Simulation summary

According to RPBE, TiVMo6N8 (space group P-3m1) (remark: doubtful: it includes the strain energy of another functional's geometry) has an energy relative to the composition-weighted average of TiMo3N4 and VMo3N4 in their P63/mmc forms of -0.295 meV per atom.